DFT results

- GdH2Br (#166): r2SCAN+rVV10 computed monolayer band gap 1.90 eV, computed lowest single-layer direct bandgap 2.17 eV